Simulation summary

Within r²SCAN+rVV10, a Cl atom (in ClH2NOV; bonded to V) of the adsorbed product of the step O-VOCl2* + NH3 → O-VOCl(NH2)* + HCl (earlier: VOCl3 binds at O-H and loses Cl as HCl) on α-cristobalite SiO2(101) with 4.9 single silanols per nm² (coverage 0.61 per nm²) (remark: the product may have lower forms) is found to have a chlorine–vanadium bond length of 2.16 Å and a height relative to the topmost heavy atom of the surface before adsorption of 3.3 Å.